| crystal | symmetry | functional | computed VBM–CBM gap [eV] |
|---|---|---|---|
| Cs$_{2}$NaAs | #194 | DFT-HSE06 | 0.96 |